Task: estimate the r2SCAN+rVV10 result for Y2ZnSe4(111) (#62).
Answer: surface formation energy 0.72 J m-2

Q: What does r2SCAN meta-GGA give for Ba2GeSiN4 (#36)?
A: The volume is 20.0 Å3/atom.

Q: What does r2SCAN meta-GGA give for Os3Ga2As5 (#217)?
A: The volume is 16.5 Å3/atom.

Task: estimate the r2SCAN meta-GGA result for Ta5CN4 (#166).
Answer: E_compound − E_competing phases 40 meV/atom and density of states at the Fermi energy 0.11 per eV per atom

Q: What does r2SCAN+rVV10 give for YSi (#141)?
A: The shear modulus G is 60 GPa and the modulus of elasticity in tension is 147 GPa.

Q: What does r2SCAN meta-GGA give for CaPdPb2 (#63)?
A: The incompressibility is 58 GPa.

Task: estimate the r2SCAN meta-GGA result for Ta5Au4C3 (#156).
Answer: magnetic moment 0.00 Bohr magnetons per atom

Q: What does r2SCAN+rVV10 give for CsAg2VSeS3 (#5)?
A: The crystallographic density D_x is 4.39 g cm⁻³ and the crystal binding energy relative to isolated atoms is 3.79 eV atom⁻¹.

Q: What does r2SCAN meta-GGA give for LiSr2Nb5O10 (#4)?
A: The magnetic moment is 0.00 Bohr magnetons per atom.

Task: estimate the r2SCAN+rVV10 result for CdBe4Te5 (P21).
Answer: shear modulus G 34 GPa and modulus of elasticity in tension 84 GPa

Task: estimate the r2SCAN meta-GGA result for Zn3WO6 (#205).
Answer: average surface energy γ_avg of the Wulff particle 0.78 J m-2, area fraction of the dominant facet family in the Wulff shape 39 %, flatness of the Wulff construction 1, crystal elongation from the Wulff construction 1, sphericity of the equilibrium crystal shape 0.97 and formation energy of a 5 nm nanoparticle -1.797 eV atom⁻¹

Q: What does r2SCAN+rVV10 give for NiIrSn2(010) (#58) (nonmagnetic calculation)?
A: The surface formation energy is 1.55 J m-2.

Task: estimate the r2SCAN+rVV10 result for LaOs2B2(131) (#70).
Answer: surface formation energy 2.31 J m-2

Task: estimate the r2SCAN meta-GGA result for orthorhombic GeS.
Answer: incompressibility 23 GPa
When GeS (Pnma) is measured, the bulk modulus is 40.7 GPa (alpha-SnS type).

Task: estimate the GGA-PBEsol result for CaRh2Zn3(11-21) (#191).
Answer: surface formation energy 1.39 J m-2

Q: What does r2SCAN+rVV10 give for P2O3 (#4)?
A: The magnetic moment is 0.00 Bohr magnetons per atom.

Task: estimate the r2SCAN meta-GGA result for AlSi2AsTe6 (#146).
Answer: incompressibility 21 GPa

Task: estimate the r2SCAN+rVV10 result for ZnGaAlGeP4 (#82).
Answer: magnetic moment 0.00 Bohr magnetons per atom

Q: What does GGA-PBEsol give for MgZn2N2 (#164) (face: (0 0 1))?
A: The proportion of the equilibrium crystal habit covered by {001} faces is 32 %.

Task: estimate the DFT-LDA result for ThCoNiGa2 (#129).
Answer: incompressibility 149 GPa

Q: What does r2SCAN+rVV10 give for PbCdBr4 (#13)?
A: The formation energy is -1.02 eV atom⁻¹.

Q: What does r2SCAN meta-GGA give for 1T-Ta2CS2?
A: The incompressibility is 56 GPa.

Q: What does r2SCAN meta-GGA give for AlGe8 (C2/m)?
A: The shear modulus G is 49 GPa and the modulus of elasticity in tension is 118 GPa.

Q: What does r2SCAN meta-GGA give for the He interstitial in Ta5W4C10 (#2)?
A: The net spin moment change of the simulation cell after inserting one helium atom is 0.00 μ_B.